Compound, Method, "Near-Fermi-level density of states (DOS, window half-width ≈ 0.4 eV) [states/eV per atom]"
ThCr2Si2-type YIr₂Si₂, GGA-PBE, 0.320